crystal & case & method & remark & bond length C-H [Å] & bond length C-C [Å] & bond length C-Ga [Å] & height above the adsorbate-free surface's top heavy atom [Å] \\
\hline
dehydrated amorphous SiO$_{2}$ with strained, exposed Si sites and 1.4 free OH/nm² & C atom (in C4H10Ga; bonded to 2 H, C and Ga; one of 2 alike) of reacted GaEt3 (split into C4H10Ga (on O) and C2H5 (on Si)), coverage 0.69 per nm² & r2SCAN+rVV10 & one small patch, and a learned potential made the glass; the surface is metastable, as it has a lower form; other products may be lower & 1.09 & 1.53 & 1.94 & 0.5 \\